Calculated properties

At the LDA level, aluminum at the germanium position (AlGe) (site 5 of 8) in orthorhombic Sn3Ge8Si (space group Pmm2) (1 in 16) shows a calculated HOMO-LUMO gap of 0.000 eV. According to HSEsol, antimony at the tellurium position (SbTe) in tetragonal Ra2TeF2 (space group I4/mmm) (1 in 5) (remark: doubtful: the cell's symmetry or starting geometry may have kept it from a lower structure) has a calculated HOMO-LUMO gap of 0.000 eV. At the PBEsol level, a neutral Al interstitial in In4Al3P7 (space group R3m) (42-atom cell) shows a calculated HOMO-LUMO gap of 0.000 eV. According to HSE06, Ca substituting for Mg in MgAuCuO4 (space group Imma) (1 in 4) has a calculated HOMO-LUMO gap of 1.517 eV.